r²SCAN gives SrYCuSe3 (Cmcm) a conduction-band density of states effective mass of 0.72 mₑ, a minimum directional electron effective mass of 0.36 mₑ, an electron effective mass in the heaviest direction of 1.05 mₑ, an interband spacing to the next-higher band at the electron band edge of 0.59 eV, a hole density-of-states effective mass of 1.15 mₑ and a hole effective mass in the lightest direction of 0.60 mₑ. r²SCAN predicts that Sr<sub>2</sub>GeP<sub>4</sub> (I-42d, #122) has a conduction-band density of states effective mass of 2.738 mₑ, a minimum directional electron effective mass of 0.96 mₑ, an electron effective mass in the heaviest direction of 1.65 mₑ, an interband spacing to the next-higher band at the electron band edge of 0.68 eV, a hole density-of-states effective mass of 3.613 mₑ and a hole effective mass in the lightest direction of 1.47 mₑ. r2SCAN+rVV10 gives Na2ZrO3 (C2/c) a conduction-band density of states effective mass of 2.36 mₑ, a minimum directional electron effective mass of 1.08 mₑ, an electron effective mass in the heaviest direction of 2.32 mₑ, an interband spacing to the next-higher band at the electron band edge of 0.30 eV, a hole density-of-states effective mass of 11.93 mₑ and a hole effective mass in the lightest direction of 3.42 mₑ. r2SCAN+D4 predicts that AsTeI (P3m1) has a conduction-band density of states effective mass of 0.97 mₑ, a smallest splitting between the lowest and next conduction bands near the conduction band minimum of 0.34 eV, a minimum directional electron effective mass of 0.51 mₑ, an electron effective mass in the heaviest direction of 0.82 mₑ, an interband spacing to the next-higher band at the electron band edge of 0.38 eV and a hole density-of-states effective mass of 3.38 mₑ. r2SCAN+D4 predicts that Lu<sub>2</sub>AgCuSe<sub>4</sub> (lutetium silver copper selenide) (Pmn2<sub>1</sub>, #31) has a conduction-band density of states effective mass of 1.63 mₑ, a smallest splitting between the lowest and next conduction bands near the conduction band minimum of 0.00 eV, a minimum directional electron effective mass of 0.29 mₑ, an electron effective mass in the heaviest direction of 2.44 mₑ, an interband spacing to the next-higher band at the electron band edge of 0.26 eV and a hole density-of-states effective mass of 1.11 mₑ. r²SCAN gives TlAgS (thallium silver sulfide) (Pnma, #62) a conduction-band density of states effective mass of 0.58 mₑ, a minimum directional electron effective mass of 0.20 mₑ, an electron effective mass in the heaviest direction of 1.02 mₑ, an interband spacing to the next-higher band at the electron band edge of 0.74 eV, a hole density-of-states effective mass of 1.06 mₑ and a hole effective mass in the lightest direction of 0.48 mₑ. r2SCAN+U predicts that Sr<sub>2</sub>NiIrO<sub>6</sub> (strontium nickel iridium oxide) (C2/m, #12) has a conduction-band density of states effective mass of 6.20 mₑ, a smallest splitting between the lowest and next conduction bands near the conduction band minimum of 0.21 eV, a minimum directional electron effective mass of 1.50 mₑ, an electron effective mass in the heaviest direction of 36.64 mₑ, an interband spacing to the next-higher band at the electron band edge of 0.38 eV and a hole density-of-states effective mass of 9.16 mₑ. r2SCAN+rVV10 gives tin hexathiohypodiphosphate (R-3, #148) a conduction-band density of states effective mass of 4.25 mₑ, a minimum directional electron effective mass of 0.65 mₑ, an interband spacing to the next-higher band at the electron band edge of 0.99 eV, a hole density-of-states effective mass of 2.94 mₑ, a hole effective mass in the lightest direction of 0.71 mₑ and a highest hole effective mass in any crystal direction of 1.11 mₑ.